DFT results

Compound; Space group; System; Functional; Remark; Result
the transition state for diffusion of O into the Si-terminated TaSi2(10-12) surface; -; the most weakly bound atom of an adsorbed layer of 4.9 O atoms/nm² (5 per cell), with the others left on the surface, between its most stable site up to 2.15 Å deep and that 2.15 to 4.3 Å deep; rev-vdW-DF2; -; "O vibrational frequency (lower of two transverse modes, frozen lattice) 534 1/cm; frequency ν of the stiffer of the two O vibrations perpendicular to the diffusion path, host held fixed 729 1/cm"
2nd TS for In-As cleavage with HF₂⁻(aq) as the etching species and the In(OH)₂(H₂O)-AsH₂ cluster standing in for InAs; -; "3 further explicit waters, etchant at 1 mol/L, a path on which the metal first binds the new group; at this point: H transfer"; B3LYP-D4/C-PCM; -; "In(central)–As(leaving) bond length 2.605 Å; magnitude of the unstable-mode frequency 544 1/cm"
acid ionization C₇H₆NO₄⁺(aq) ⇌ H⁺(aq) + C₇H₅NO₄(aq); -; ligand, in any protonation state: dipicolinate; r2SCAN-D4/SMD//B3LYP-D4 with no outer waters and a literature proton hydration energy; "the same calculation in ωB97M-V/SMD missed its lab check; the method's mean absolute error on like measurements is 3.4 log units"; pK_a at 25 °C -3.1
BPSG (Si₂₈B₆P₄O₇₅ model, Si:B:P = 14:3:2); -; reaction B-O + HCl → B-Cl + H-O of one molecule with one B-O bond, single representative site, bond length 1.35 Å, bond angle 142° at the leaving O, nearest neighbors 3 O for the attacked B and 1 B and 1 Si for the leaving O; rev-vdW-DF2 on r2SCAN+rVV10 geometries; "not checked against measurements; the glass is a bond-switching model"; pre-reactive complex energy relative to the separated reactants (free molecule and empty glass) -0.12 eV
Cu at the Σ13 symmetric tilt grain boundary of bcc Mo with boundary plane (510) and tilt axis [001]; -; 1 solute atom per 0.76 nm²; r2SCAN; only its sign was checked against measurements; "free-surface minus interface segregation energy per solute atom (Rice-Wang, negative = embrittling), with the most stable site on either fracture surface -0.84 eV; change in work of separation per unit area (solute at its most stable site on either fracture surface) -0.18 J/m2"
monoclinic (P21/c) HfO2 with Mn on 3.12% of the cation sites and compensating vacancies on 1.56% of the O sites; -; stress-free, one quasi-random Hf31MnO63 cell; HSE06; -; "mean strain-clamped static permittivity, electronic plus ionic 16.8; smallest principal component of the clamped static dielectric tensor 14.4; intermediate principal value of the clamped static dielectric tensor 17.4; greatest principal value of the static relative permittivity tensor at zero strain change 18.6"
La-substituted GaN in the zinc blende structure, with a La cation site fraction of 33.3%; -; 0 GPa, Ga₃₂La₁₆N₄₈ quasirandom supercell, single configuration; LDA; "not checked against measurements; sensitive to the k-mesh or electronic state"; energy difference from the wurtzite phase, E − E_wurtzite 39.2 meV per formula unit
cubic diamond (C); -; Cᵢ–Cᵢ center, charge -1, spin 1/2, about C1 symmetry, nucleus: C with 3 C at 1.28 to 1.38 Å, part of the defect, 2.4 Å from the atom with the most spin; r2SCAN on HSE06 geometries; in a test radical the isotropic part was over 25% off the all-electron value; "isotropic ¹³C hyperfine coupling constant 8.16 MHz; ¹³C anisotropic hyperfine parameter b (A∥ = a + 2b) 5.79 MHz"
carbon in-diffusion at the stepped Ir(211) surface; -; 1.4 C atoms/nm², from the lowest-energy site within 2.15 Å below the surface to the lowest-energy site at a depth of 2.15–4.3 Å; RPBE + harmonic transition-state theory on rescaled rev-vdW-DF2 geometries and vibrations; -; "log₁₀ k (T = 200 °C, k in s⁻¹) -14.3; log₁₀ k (T = 300 °C, k in s⁻¹) -9.6; log₁₀ k (T = 400 °C, k in s⁻¹) -6.3"
5-layer stack of MoS2 in AbA CaC BcB CaC AcA stacking; -; stacking written from the bottom layer up, anion sites capitalized; rev-vdW-DF2 with spin-orbit coupling; not checked against measurements; "valence-band maximum (VBM) at Γ vs. vacuum above the slab -5.540 eV; fraction of the VBM state localized on layer 1 from the bottom 11 %; fraction of the VBM state localized on layer 2 from the bottom 34 %; fraction of the VBM state localized on layer 3 from the bottom 31 %; fraction of the VBM state localized on layer 4 from the bottom 20 %; fraction of the VBM state localized on layer 5 from the bottom 4 %"
amorphous In-Ga-Zn oxide (In:Ga:Zn = 1:4:1); -; "Zn atom (neighbours O at 1.89, 1.94, 2.07 and 2.14 Å; nearest metal Ga at 2.76 Å; 2.69 Å from the defect) at an O vacancy holding two H (charge +1; as two H on metals; the missing O was bonded to 3 Ga and 1 Zn; nearest metals Ga at 1.8 Å, Ga at 2.0 Å, Ga at 2.4 Å, Zn at 2.5 Å and Ga at 3.5 Å)"; HSE06 on r2SCAN geometries; "a learned potential made the glass; the structure isn't a minimum in HSE06; the isotropic part lacks core polarization; this form is never the stable one in HSE06"; "A_iso(⁶⁷Zn) -6.0 MHz; principal ⁶⁷Zn hyperfine coupling constant of smallest magnitude -5.8 MHz; ⁶⁷Zn hyperfine principal value (intermediate in magnitude) -6.1 MHz; largest-magnitude ⁶⁷Zn A-tensor principal component -6.2 MHz"
cubic Ag; No. 225; ruthenium replacing silver at the intrinsic stacking fault on the (111) plane; RPBE on r2SCAN geometries; not checked against measurements; "ΔE_seg (site adjacent to the fault plane, nearest position, negative = segregation favored) 0.044 eV; ΔE_seg (most favorable site near the fault, negative = segregation favored) 0.001 eV"
an isolated pair of neutral Ni and Rb atoms; -; lowest electronic state found, head-on collision, by centre-of-mass energy; scalar-relativistic PBE0; not checked against measurements; "distance of closest approach r_0 at E = 1000 eV 0.587 Å; distance of closest approach r_0 at E = 3000 eV 0.4081 Å"
a 6-atom Fe cluster on monolayer WSe2; -; lowest form found, unreacted with the surface; r2SCAN+rVV10; "this method missed its lab check; a much lower form may have been missed"; "cluster binding energy per atom vs. separated adatoms on the surface (positive = bound) 1.46 eV; adatom detachment energy (one atom, final state an isolated adatom) 2.26 eV; E_form per atom (vs. bulk metal) 2.15 eV; per-atom atomisation energy of the adsorbed cluster into gas-phase atoms, leaving the clean slab 2.73 eV; reaction energy for dissociation into adsorbed fragments of 3 and 3 atoms 4.07 eV"
tetragonal Ni₄ZrP₂; No. 136; geometry optimized at the r²SCAN level; PBEsol + Boltzmann transport with a constant relaxation time; the same calculation in r2SCAN missed its lab check on Hall coefficients for a constant mean free path; "weak-field ordinary Hall coefficient at 295 K with the magnetic field along the a axis 0.961 ×10⁻¹⁰ m³/C; 295 K low-field ordinary Hall coefficient (B along c, electrons negative, holes positive) 2.52 ×10⁻¹⁰ m³/C; directional mean of the ordinary Hall coefficient for ω_cτ ≪ 1 at 295 K (R_H < 0 for electrons) 1.48 ×10⁻¹⁰ m³/C"
gaseous HfF(OH)3; -; name: fluorotrihydroxohafnium; CCSD(T)//ωB97X-D3(BJ); not checked against measurements; "ionisation energy (vertical) 11.70 eV; adiabatic ionization potential 11.11 eV"